VMo6 (R-3m, No. 166), (0001)-oriented surface, 6.3 Å thick layer
functional: r2SCAN+SOC
workfunction: 3.90 eV

Mo, film with its surfaces parallel to the (001) planes, ~8 Å thick, outermost Mo replaced by Nb
functional: HSE12s
calculated electronic band gap: 0.00 eV

HfMoO4 (Cmmm), (100) surface, 10.0 Å film
functional: PBEsol+DMFT
calculated electronic band gap: 0.00 eV

HfPt7 (I4/mmm, No. 139), (100)-oriented surface, 7.9 Å thick layer
functional: hybrid DFT (HSE06)
workfunction: 5.05 eV

Ag8Ga (I4/mmm, No. 139)
functional: DFT-PBEsol
remark: without LO-TO splitting
highest Γ-point phonon frequency: 159 cm^-1

Sc2HfRu3 (P-3m1, No. 164), Cu_Ru (next to 1 Hf and 7 Sc), 1 in every 18 substituted
functional: DFT-PBEsol
density of states within about 0.4 eV of the Fermi energy: 0.573 states/eV per atom

post-perovskite MgGeO3, Ag_Mg, 1 in every 6 substituted
functional: DFT (r2SCAN)
net spin magnetic moment per cell: 1 μ_B
max. atomic spin moment ms: 0.448 μ_B

AgAuSn2Sb2 (P-4m2, No. 115)
functional: HISS
AgSnSb–AuSnSb mixing energy (F-43m endmembers as reference): -2.855 meV per atom